DFT results

According to PBE, the (110) surface plane of cubic CsKSnCl6 in #216 (slab thickness = 3.7 Å) has a nearest-neighbor distance averaged over all atoms of 2.674 Å, an extent of the slab's atomic coordinates along the surface normal of 3.473 Å and a separation of the closest pair of atoms of 2.469 Å.
At the PBE level, the (110) surface plane of cubic CsRbSnBr6 in #216 (slab thickness = 15.7 Å) shows a nearest-neighbor distance averaged over all atoms of 2.899 Å, an extent of the slab's atomic coordinates along the surface normal of 15.37 Å and a separation of the closest pair of atoms of 2.625 Å.
At the r2SCAN level, the (110) surface plane of cubic iridium(IV) oxide (IrO2) in #205 (slab thickness = 8.6 Å) shows a nearest-neighbor distance averaged over all atoms of 1.945 Å, an extent of the slab's atomic coordinates along the surface normal of 8.255 Å and a separation of the closest pair of atoms of 1.897 Å.
At the PBE level, the (10-10) surface plane of wurtzite boron nitride (slab thickness = 6.6 Å) shows a nearest-neighbor distance averaged over all atoms of 1.423 Å, an extent of the slab's atomic coordinates along the surface normal of 8.201 Å and a separation of the closest pair of atoms of 1.423 Å.
At the LDA level, the (110) surface of rock-salt BaS in Fm-3m (13.3 Å film) shows a nearest-neighbor distance averaged over all atoms of 3.041 Å, an extent of the slab's atomic coordinates along the surface normal of 10.93 Å and a separation of the closest pair of atoms of 3.008 Å.
According to PBE, the (111) surface plane of pyrite-type palladium diselenide (slab thickness = 3.7 Å) has a nearest-neighbor distance averaged over all atoms of 2.430 Å, an extent of the slab's atomic coordinates along the surface normal of 2.190 Å and a separation of the closest pair of atoms of 2.378 Å.
At the PBEsol level, the (11-20) surface plane of trigonal In3P2Sb in #156 (slab thickness = 4.3 Å) shows a nearest-neighbor distance averaged over all atoms of 2.541 Å, an extent of the slab's atomic coordinates along the surface normal of 3.248 Å and a separation of the closest pair of atoms of 2.486 Å.
At the PBEsol level, the (11-20) surface plane of hexagonal YLuO3 in #194 (slab thickness = 7.3 Å) shows a nearest-neighbor distance averaged over all atoms of 2.112 Å, an extent of the slab's atomic coordinates along the surface normal of 5.579 Å and a separation of the closest pair of atoms of 2.018 Å.
At the PBEsol level, the (0001) surface plane of quartz-type germanium(IV) oxide (slab thickness = 9.5 Å) shows a nearest-neighbor distance averaged over all atoms of 1.744 Å, an extent of the slab's atomic coordinates along the surface normal of 7.098 Å and a separation of the closest pair of atoms of 1.736 Å.
According to PBE+D3(BJ), a two-dimensional crystal of rhombohedral tantalum disulphide (TaS2) in #166 (5 monolayers) has a nearest-neighbor distance averaged over all atoms of 2.468 Å, a distance between the outermost atomic planes of 26.84 Å and a mean interlayer distance of 5.937 Å.
According to PBEsol, the (110) surface of HfZrN2 in P4/mmm (6.8 Å film) has a nearest-neighbor distance averaged over all atoms of 2.200 Å, an extent of the slab's atomic coordinates along the surface normal of 4.752 Å and a separation of the closest pair of atoms of 2.123 Å.
At the PBEsol level, the (110) surface of TiMoN in Imma (7.4 Å film) shows a nearest-neighbor distance averaged over all atoms of 1.980 Å, an extent of the slab's atomic coordinates along the surface normal of 5.995 Å and a separation of the closest pair of atoms of 1.854 Å.
According to PBE, the (11-20) surface plane of rhombohedral TiAl4 in #166 (slab thickness = 8.8 Å) has a nearest-neighbor distance averaged over all atoms of 2.745 Å, an extent of the slab's atomic coordinates along the surface normal of 7.109 Å and a separation of the closest pair of atoms of 2.726 Å.
At the PBEsol level, the (100) surface plane of orthorhombic InAlN2 in #33 (slab thickness = 5.7 Å) shows a nearest-neighbor distance averaged over all atoms of 1.868 Å, an extent of the slab's atomic coordinates along the surface normal of 3.891 Å and a separation of the closest pair of atoms of 1.771 Å.
According to PBE, the (110) surface plane of cubic HfPtSi in #216 (slab thickness = 4.3 Å) has a nearest-neighbor distance averaged over all atoms of 2.535 Å, an extent of the slab's atomic coordinates along the surface normal of 2.151 Å and a separation of the closest pair of atoms of 2.496 Å.
At the r2SCAN level, the (010) surface plane of monoclinic Ta3NbC4 in #12 (slab thickness = 7.9 Å) shows a nearest-neighbor distance averaged over all atoms of 2.140 Å, an extent of the slab's atomic coordinates along the surface normal of 6.317 Å and a separation of the closest pair of atoms of 2.079 Å.